Calculated properties

tetragonal (P42/nmc) ZrO2 with Ni on 3.12% of the cation sites and compensating vacancies on 1.56% of the O sites, stress-free, one quasi-random Zr31NiO63 cell
functional: HSE06
remark: not checked against measurements
shortest lattice parameter of the pseudocubic cell: 5.073 Å
median of the three pseudocubic lattice parameters: 5.073 Å
longest cell edge in the pseudocubic setting: 5.187 Å

t-phase HfO2 (space group P42/nmc) with 3.12 cation% Y and 3.12 cation% Ta, stress-free, one quasi-random Hf30YTaO64 cell
functional: LDA
remark: not checked against measurements
shortest lattice parameter of the pseudocubic cell: 5.007 Å
median of the three pseudocubic lattice parameters: 5.013 Å
longest cell edge in the pseudocubic setting: 5.106 Å

P21/c-phase Hf0.5Zr0.5O2 with 12.5% of the cation sites taken by V and 6.25% of the anion sites taken by N, stress-free, one quasi-random Hf14Zr14V4O60N4 cell
functional: LDA
remark: not checked against measurements
shortest lattice parameter of the pseudocubic cell: 5.039 Å
median of the three pseudocubic lattice parameters: 5.115 Å
longest cell edge in the pseudocubic setting: 5.249 Å

m-phase Hf0.5Zr0.5O2 (P21/c), uncompensated V_O site fraction 4.69%, stress-free, one quasi-random Hf16Zr16O61 cell
functional: PBEsol
remark: not checked against measurements
shortest lattice parameter of the pseudocubic cell: 5.099 Å
median of the three pseudocubic lattice parameters: 5.202 Å
longest cell edge in the pseudocubic setting: 5.242 Å

P42/nmc tetragonal Hf0.5Zr0.5O2:(La,F), La on 12.5% of cation sites, F on 6.25% of anion sites, stress-free, one quasi-random Hf14Zr14La4O60F4 cell
functional: r2SCAN
remark: not checked against measurements; the tetragonal cell is distorted, and is tetragonal only on average
shortest lattice parameter of the pseudocubic cell: 5.195 Å
median of the three pseudocubic lattice parameters: 5.202 Å
longest cell edge in the pseudocubic setting: 5.257 Å

t-phase ZrO2 (space group P42/nmc) with 3.12 cation% Gd and 3.12 cation% Ta, stress-free, one quasi-random Zr30GdTaO64 cell
functional: LDA
remark: not checked against measurements
shortest lattice parameter of the pseudocubic cell: 5.036 Å
median of the three pseudocubic lattice parameters: 5.043 Å
longest cell edge in the pseudocubic setting: 5.116 Å

HfO2:Al,Ce (P21/c monoclinic), Al on 6.25% and Ce on 3.12% of cation sites, compensating vacancies on 1.56% of O sites, stress-free, one quasi-random Hf29Al2CeO63 cell
functional: r2SCAN
remark: not checked against measurements
shortest lattice parameter of the pseudocubic cell: 5.115 Å
median of the three pseudocubic lattice parameters: 5.161 Å
longest cell edge in the pseudocubic setting: 5.282 Å

polar Pca2₁ phase of ZrO2 with 3.12 cat.% Mg and compensating vacancies on 1.56% of O sites, clamped to the polar phase's (111) plane at +2% biaxial strain, in its own lowest orientation, one quasi-random Zr31MgO63 cell
functional: LDA
remark: not checked against measurements
shortest lattice parameter of the pseudocubic cell: 5.059 Å
median of the three pseudocubic lattice parameters: 5.067 Å
longest cell edge in the pseudocubic setting: 5.244 Å

zirconium-substituted tetragonal HfO2 (P42/nmc) with a cation doping level of 25% and sequential dopant filling of adjacent cation layers parallel to (100) of the ferroelectric phase, stress-free, Hf24Zr8O64 cell
functional: r2SCAN+rVV10
shortest lattice parameter of the pseudocubic cell: 5.055 Å
median of the three pseudocubic lattice parameters: 5.055 Å
longest cell edge in the pseudocubic setting: 5.184 Å

monoclinic (P21/c) ZrO2 with Sc on 6.25% of the cation sites and compensating vacancies on 1.56% of the O sites, clamped to the polar phase's (001) plane at -2% biaxial strain, in its own lowest orientation, one quasi-random Zr30Sc2O63 cell
functional: r2SCAN+rVV10
remark: not checked against measurements
shortest lattice parameter of the pseudocubic cell: 4.959 Å
median of the three pseudocubic lattice parameters: 5.155 Å
longest cell edge in the pseudocubic setting: 5.370 Å

tetragonal (P42/nmc) HfO2 with Al on 12.5% of the cation sites and compensating vacancies on 3.12% of the O sites, with the dopants clustered on neighbouring sites, stress-free, Hf28Al4O62 cell
functional: r2SCAN
remark: not checked against measurements; the tetragonal cell is distorted, and is tetragonal only on average
shortest lattice parameter of the pseudocubic cell: 5.029 Å
median of the three pseudocubic lattice parameters: 5.048 Å
longest cell edge in the pseudocubic setting: 5.221 Å

tetragonal (P42/nmc) HfO2 with La on 3.12% of the cation sites and Nb on 3.12% of the cation sites, stress-free, one quasi-random Hf30LaNbO64 cell
functional: r2SCAN+rVV10
remark: not checked against measurements; the tetragonal cell is distorted, and is tetragonal only on average
shortest lattice parameter of the pseudocubic cell: 5.070 Å
median of the three pseudocubic lattice parameters: 5.088 Å
longest cell edge in the pseudocubic setting: 5.219 Å

antipolar o-Hf0.5Zr0.5O2 (Pbca), clamped to the polar phase's (111) plane at +1% biaxial strain, in its own lowest orientation, one quasi-random Hf16Zr16O64 cell
functional: LDA
remark: not checked against measurements
shortest lattice parameter of the pseudocubic cell: 5.000 Å
median of the three pseudocubic lattice parameters: 5.034 Å
longest cell edge in the pseudocubic setting: 5.216 Å

tetragonal (P42/nmc) ZrO2 with N on 3.12% of the anion sites and F on 3.12% of the anion sites, stress-free, Zr32O60N2F2 cell
functional: LDA
remark: not checked against measurements
shortest lattice parameter of the pseudocubic cell: 5.041 Å
median of the three pseudocubic lattice parameters: 5.041 Å
longest cell edge in the pseudocubic setting: 5.119 Å

t-Hf0.5Zr0.5O2:Gd (P42/nmc) with 6.25% Gd on the cation sublattice and 1.56% charge-compensating V_O on the O sublattice, clamped to the polar phase's (001) plane at -2% biaxial strain, in its own lowest orientation, one quasi-random Hf15Zr15Gd2O63 cell
functional: r2SCAN+rVV10
remark: not checked against measurements
shortest lattice parameter of the pseudocubic cell: 4.957 Å
median of the three pseudocubic lattice parameters: 5.163 Å
longest cell edge in the pseudocubic setting: 5.201 Å

P42/nmc tetragonal modification of HfO2, stress-free
functional: LDA
shortest lattice parameter of the pseudocubic cell: 5.003 Å
median of the three pseudocubic lattice parameters: 5.003 Å
longest cell edge in the pseudocubic setting: 5.102 Å

monoclinic (P21/c) Hf0.5Zr0.5O2 with Ge on 6.25% of the cation sites, clamped to the polar phase's (111) plane at -1% biaxial strain, in its own lowest orientation, one quasi-random Hf15Zr15Ge2O64 cell
functional: PBEsol
remark: not checked against measurements; the monoclinic phase is strongly distorted
shortest lattice parameter of the pseudocubic cell: 5.042 Å
median of the three pseudocubic lattice parameters: 5.145 Å
longest cell edge in the pseudocubic setting: 5.361 Å

t-ZrO2:Mg (P42/nmc) with 6.25% Mg on the cation sublattice and 3.12% charge-compensating V_O on the O sublattice, clamped to the polar phase's (111) plane at 0% biaxial strain, in its own lowest orientation, one quasi-random Zr30Mg2O62 cell
functional: PBEsol
remark: not checked against measurements
shortest lattice parameter of the pseudocubic cell: 5.067 Å
median of the three pseudocubic lattice parameters: 5.069 Å
longest cell edge in the pseudocubic setting: 5.164 Å

antipolar Pbca-ZrO2 with 6.25% of the host cations replaced by gadolinium and 1.56% of the oxygen sites left vacant to compensate, clamped to the polar phase's (001) plane at -2% biaxial strain, in its own lowest orientation, one quasi-random Zr30Gd2O63 cell
functional: PBEsol
remark: not checked against measurements
shortest lattice parameter of the pseudocubic cell: 4.975 Å
median of the three pseudocubic lattice parameters: 5.157 Å
longest cell edge in the pseudocubic setting: 5.274 Å

non-polar orthorhombic Hf0.5Zr0.5O2 (space group Pbcn) co-doped with 12.5 cat.% In and 12.5 cat.% Ta, stress-free, one quasi-random Hf12Zr12In4Ta4O64 cell
functional: r2SCAN+rVV10
remark: not checked against measurements
shortest lattice parameter of the pseudocubic cell: 4.916 Å
median of the three pseudocubic lattice parameters: 5.206 Å
longest cell edge in the pseudocubic setting: 5.717 Å

t-Hf0.5Zr0.5O2:Er (P42/nmc) with 6.25% Er on the cation sublattice and 1.56% charge-compensating V_O on the O sublattice, clamped to the polar phase's (001) plane at 0% biaxial strain, in its own lowest orientation, one quasi-random Hf15Zr15Er2O63 cell
functional: r2SCAN+rVV10
remark: not checked against measurements; the tetragonal cell is distorted, and is tetragonal only on average
shortest lattice parameter of the pseudocubic cell: 5.054 Å
median of the three pseudocubic lattice parameters: 5.093 Å
longest cell edge in the pseudocubic setting: 5.261 Å

tetragonal P42/nmc Hf0.5Zr0.5O2 with Si substituting 6.25% of the cations, clamped to the polar phase's (001) plane at -1% biaxial strain, in its own lowest orientation, one quasi-random Hf15Zr15Si2O64 cell
functional: LDA
remark: not checked against measurements; the tetragonal cell is distorted, and is tetragonal only on average
shortest lattice parameter of the pseudocubic cell: 4.929 Å
median of the three pseudocubic lattice parameters: 5.024 Å
longest cell edge in the pseudocubic setting: 5.174 Å

monoclinic (P21/c) Hf0.5Zr0.5O2 with La on 6.25% of the cation sites, Al on 6.25% of the cation sites and compensating vacancies on 3.12% of the O sites, stress-free, one quasi-random Hf14Zr14La2Al2O62 cell
functional: r2SCAN
remark: not checked against measurements
shortest lattice parameter of the pseudocubic cell: 5.137 Å
median of the three pseudocubic lattice parameters: 5.207 Å
longest cell edge in the pseudocubic setting: 5.311 Å

antipolar o-ZrO2 (Pbca) with Si substituted at 3.12% of the cation sites, stress-free, one quasi-random Zr31SiO64 cell
functional: r2SCAN
remark: not checked against measurements
shortest lattice parameter of the pseudocubic cell: 5.034 Å
median of the three pseudocubic lattice parameters: 5.097 Å
longest cell edge in the pseudocubic setting: 5.251 Å